First-principles data

- interstitial H near the interfaces of HfO2 on an interfacial SiO2 layer on Si(110), 1.8 Å into the amorphous SiO2 from interface 1, the upper (110) face of Si against SiO2, bonded to 1 O at charge +1, bonded to 1 Hf + 1 Si at charge -1: HISS (remark: one site in one model; its depth differs with its charge; the same calculation in HSE06 missed its lab check) E_t − E_v (+1/-1), Si 0.92 eV
- N vacancy with 2 F atoms added near the interface between Si2N2O and Si(001), depth in Si = 0.2 Å, relative to interface 1: HISS (remark: one site in one model; one charge is only metastable; includes a wider rearrangement of the stack; the same calculation in HSE06 missed its lab check) E_t − E_v (+1/0), Si 1.46 eV, E_t − E_v (0/-1), Si 1.81 eV